r2SCAN gives monoclinic Cr3Te4 a G-modulus of 29 GPa and a modulus of elasticity in tension of 73 GPa.

r2SCAN gives La4CoNi (P21/m) a G-modulus of 13 GPa and a modulus of elasticity in tension of 34 GPa.

r2SCAN gives HgBeS2 (I-42d) a G-modulus of 35 GPa and a modulus of elasticity in tension of 91 GPa.

r2SCAN gives FeSi-type PtAl a G-modulus of 83 GPa and a modulus of elasticity in tension of 219 GPa.

r2SCAN gives Gd3AlO (Pm-3m) a G-modulus of 50 GPa and a modulus of elasticity in tension of 126 GPa.

r2SCAN gives Hf2Zr2C3 (C2/c) a G-modulus of 137 GPa and a modulus of elasticity in tension of 328 GPa.

r2SCAN gives Mg3Fe3(PO4)4 (P1) a G-modulus of 35 GPa and a modulus of elasticity in tension of 91 GPa.

r2SCAN predicts that CaCd2Se3 (Cc) has a G-modulus of 10 GPa and a modulus of elasticity in tension of 27 GPa.

r2SCAN+rVV10 gives Zn2TeSe (P3m1) a G-modulus of 26 GPa and a modulus of elasticity in tension of 69 GPa.

r2SCAN predicts that ScPtZn (Cmcm) has a G-modulus of 54 GPa and a modulus of elasticity in tension of 142 GPa.

r2SCAN gives Li3CaGa2 (Cmcm) a G-modulus of 21 GPa and a modulus of elasticity in tension of 51 GPa.

r2SCAN predicts that CsGaS2-mC16 has a G-modulus of 8 GPa and a modulus of elasticity in tension of 21 GPa.

r2SCAN gives Ba3NiTa2O9 (P-3m1) a G-modulus of 86 GPa and a modulus of elasticity in tension of 218 GPa.

r2SCAN+rVV10 gives GdBiTe3 (R3m) a G-modulus of 19 GPa and a modulus of elasticity in tension of 47 GPa.

r2SCAN+rVV10 gives ordered Mg0.5Hg0.25Cd0.25Se (I-42m) a G-modulus of 15 GPa and a modulus of elasticity in tension of 41 GPa.

r2SCAN predicts that Ti4CoAg (P4/mmm) has a G-modulus of 65 GPa and a modulus of elasticity in tension of 166 GPa.

r2SCAN+rVV10 gives LiSn4Se5 (C2/m) a G-modulus of 24 GPa and a modulus of elasticity in tension of 63 GPa.

r2SCAN gives MgNi3Si2 (Imm2) a G-modulus of 70 GPa and a modulus of elasticity in tension of 183 GPa.

r2SCAN+rVV10 predicts that schiavinatoite (NbBO4) has a G-modulus of 160 GPa and a modulus of elasticity in tension of 405 GPa.

r2SCAN predicts that ordered Mg0.75Zn0.25O (Cm) has a G-modulus of 48 GPa and a modulus of elasticity in tension of 128 GPa.

r2SCAN gives NaNi4As3 (P4/mmm) a G-modulus of 39 GPa and a modulus of elasticity in tension of 103 GPa.

r2SCAN predicts that TiNiP2 (P63/mmc) has a G-modulus of 76 GPa and a modulus of elasticity in tension of 198 GPa.

r2SCAN gives Ca4PtO6 (R-3c) a G-modulus of 56 GPa and a modulus of elasticity in tension of 145 GPa.

r2SCAN predicts that Y5Ge3 (P63/mcm) has a G-modulus of 56 GPa and a modulus of elasticity in tension of 133 GPa.